First-principles data

rev-vdW-DF2 predicts that PF<sub>3</sub> on MnP-type RhSi(011) (axes b < a < c), Si termination, precovered with 12.6 Si per nm² (lateral cell area: 1.58 nm²) (remark: the search may have missed a lower arrangement of the layer) has a Bader net charge Q<sub>ads</sub> of -0.27 e, a change in work function due to adsorption of 0.19 eV and a highest harmonic wavenumber of the adsorbate of 799 cm⁻¹. rev-vdW-DF2 predicts that Ti(N(CH3)2)2Cl2 adsorbed on Si-terminated C54-TiSi2(111) precovered with 13.9 H per nm² (lateral cell area: 1.36 nm²) (remark: the surface itself rearranges; may include a further rebuilding of the surface) has a Bader net charge Q<sub>ads</sub> of -0.01 e, a change in work function due to adsorption of 0.23 eV and a highest harmonic wavenumber of the adsorbate of 3015 cm⁻¹. rev-vdW-DF2 gives MoO<sub>2</sub>Br<sub>2</sub> adsorbed on Mo(110) already carrying 10.7 CO adsorbates per square nanometre (lateral cell area: 1.12 nm²) (remark: it may split as it lands) a Bader net charge Q<sub>ads</sub> of -1.09 e, a change in work function due to adsorption of -0.29 eV and a highest harmonic wavenumber of the adsorbate of 544 cm⁻¹. rev-vdW-DF2 gives Hf(MeCp)N adsorbed on Hf/N-terminated HfN(100) a Bader net charge Q<sub>ads</sub> of -0.69 e, a work function change upon adsorption at one adsorbate per 1.03 nm² of 0.60 eV and a highest harmonic wavenumber of the adsorbate of 3148 cm⁻¹. rev-vdW-DF2 predicts that COOH(ads) on Ru(0001) at a preadsorbed dmpd coverage of 1.3 nm⁻² (1.59 nm² cell, dmpd: 2,4-dimethylpentadienyl) has a Bader net charge Q<sub>ads</sub> of -0.46 e, a change in work function due to adsorption of 0.12 eV and a highest harmonic wavenumber of the adsorbate of 3525 cm⁻¹. rev-vdW-DF2 gives SiHCl3 adsorbed on Ni/Si-terminated NiSi(111) precovered with 1.9 dmap per nm² (1.54 nm² cell, dmap: 1-dimethylamino-2-propoxide) (remark: the layer has a lower arrangement that the search missed) a Bader net charge Q<sub>ads</sub> of -0.01 e, a change in work function due to adsorption of 0.28 eV and a highest harmonic wavenumber of the adsorbate of 2221 cm⁻¹. rev-vdW-DF2 gives HCO on Cp-precovered Rh(111) (1.9 Cp/nm²) (lateral cell area: 1.57 nm²) a Bader net charge Q<sub>ads</sub> of -0.48 e, a change in work function due to adsorption of 0.05 eV and a highest harmonic wavenumber of the adsorbate of 2828 cm⁻¹. rev-vdW-DF2 predicts that CH adsorbed on (110)-oriented, Al/Ni-terminated NiAl after prior adsorption of 5.3 Al(CH<sub>3</sub>) per nm² (lateral cell area: 0.94 nm²) has a Bader net charge Q<sub>ads</sub> of -1.45 e, a change in work function due to adsorption of -0.04 eV and a highest harmonic wavenumber of the adsorbate of 2929 cm⁻¹. rev-vdW-DF2 gives Co(CO) adsorbed on (110)-oriented, Al/Co-terminated CoAl after prior adsorption of 6.6 Al(CH<sub>3</sub>) per nm² (lateral cell area: 0.91 nm²) a Bader net charge Q<sub>ads</sub> of -2.41 e, a change in work function due to adsorption of 0.71 eV and a highest harmonic wavenumber of the adsorbate of 1920 cm⁻¹. r2SCAN+rVV10 gives WF<sub>6</sub>/a-Ta<sub>2</sub>O<sub>5</sub> with 4.7 surface OH groups per nm² (adsorbed as the whole molecule, 0.79 per square nanometre) (remark: one small patch, and a learned potential made the glass; the surface is metastable, as it has a lower form) a sum of the net atomic Bader charges over the adsorbate of -0.27 e and a vacuum energy level shift on adsorption of 1.01 eV. rev-vdW-DF2 predicts that CHN(CH)CH<sub>2</sub>CH<sub>2</sub>N/CoSi<sub>2</sub>(110) with mixed Co/Si termination has a Bader net charge Q<sub>ads</sub> of -2.85 e, a work function change upon adsorption at one adsorbate per 1.21 nm² of -0.85 eV and a highest harmonic wavenumber of the adsorbate of 3011 cm⁻¹. r2SCAN+rVV10 gives H<sub>2</sub>O<sub>2</sub> on C-type (bixbyite) Y<sub>2</sub>O<sub>3</sub>(111) after fluorination to 3.1 bridging F per square nanometre (adsorbed as the whole molecule, 0.52 per square nanometre) (remark: at best metastable, as a reacted form is lower in r2SCAN+rVV10) a sum of the net atomic Bader charges over the adsorbate of -0.07 e and a vacuum energy level shift on adsorption of 0.32 eV.